Computed values

Task: estimate the PBEsol result for B at the coincidence interface of Ru(0001) with TiN(001) (one solute atom per 1.01 nm², matched at 16:11 surface cells, rotated by 4.3°, TiN strained by 3.1% and -0.2%) (remark: not checked against measurements; an idealized interface, with no sites tried inside the TiN).
Answer: segregation energy from an interstitial site in bulk Ru (negative if bound) (most stable site) -1.59 eV

Task: estimate the r2SCAN result for B at the Ru(0001)/Ti(0001) coincidence interface (interstitial solute at its most stable position, 1.01 nm² of interface per solute, lattices rotated 13.9° and matched at 16:13 surface cells, imposed titanium strains 2.2% and 2.2%) (remark: not checked against measurements; an idealized interface, with no sites tried inside the Ti).
Answer: segregation energy from an interstitial site in bulk Ru (negative if bound) -1.60 eV